DFT results

crystal, space group, system, functional, remark, result
LuScSb, "I4/mmm, No. 139", -, SCAN+rVV10, -, density of states N(E) averaged over approximately E_F ± 0.2 eV 1.105 states/eV per atom
MoW2S4Se2, P-3m1, -, HSE06, -, density of states N(E) averaged over approximately E_F ± 0.2 eV 0.267 states/eV per atom
SrPdSe, "I41md, No. 109", -, vdW-DF2, -, density of states N(E) averaged over approximately E_F ± 0.2 eV 0.129 states/eV per atom
ordered CdS0.4Se0.6, "I4/mmm, No. 139", uniaxially strained by -3.6% along [001], optB88-vdW, -, density of states N(E) averaged over approximately E_F ± 0.2 eV 0.268 states/eV per atom
Rb2AgF5, P4/mmm, -1% uniaxial strain along [100], LAK, -, density of states N(E) averaged over approximately E_F ± 0.2 eV 0.620 states/eV per atom
Ti4W5, "I4/mmm, No. 139", -, HISS, -, density of states N(E) averaged over approximately E_F ± 0.2 eV 0.814 states/eV per atom
SnS, "Amm2, No. 38", -, r²SCAN+rVV10, -, density of states N(E) averaged over approximately E_F ± 0.2 eV 0.043 states/eV per atom
NiAg8, I4/mmm, +2.25% shear strain between [001] and [100], r²SCAN, "doubtful: the k-mesh, or the interpolation on it, may be too coarse", density of states N(E) averaged over approximately E_F ± 0.2 eV 0.317 states/eV per atom
YNiCu, "Pmma, No. 51", +1% (100) biaxial strain, GGA-PBEsol, -, density of states N(E) averaged over approximately E_F ± 0.2 eV 0.635 states/eV per atom; elastic strain energy 0.689 meV per atom; average in-plane stress (σ_xx + σ_yy)/2 (tensile > 0) 0.832 GPa
Pd6AuAg, "P4/mmm, No. 123", -, r²SCAN+SOC, doubtful, density of states N(E) averaged over approximately E_F ± 0.2 eV 1.032 states/eV per atom
In5N4Sb, R3m, -, r²SCAN, -, density of states N(E) averaged over approximately E_F ± 0.2 eV 0.118 states/eV per atom
TaIr3Al2, P4/mmm, at 20 GPa, optB86b-vdW, -, density of states N(E) averaged over approximately E_F ± 0.2 eV 0.249 states/eV per atom